Computed values

| compound | space group | system | functional | remark | minimum resonant phonon-scattering frequency, sharp or broad, from the phase shifts δ(ω) [THz] |
|---|---|---|---|---|---|
| monoclinic Ga2O3 | - | Gd_Ga, octahedral Ga site, neutral | r²SCAN + T-matrix | not checked against measurements | 1.9 |
| GaInZnO4 | R3m | Nb_In, ordered model, charge +2 | PBEsol (partly with r²SCAN force constants) + T-matrix | not checked against measurements; the defect's scattering is probably a little low; a charged defect's resonance can depend on the cell's size; the change in the bonds probably reaches beyond the atoms calculated; the real, disordered material conducts heat much less well | 1.9 |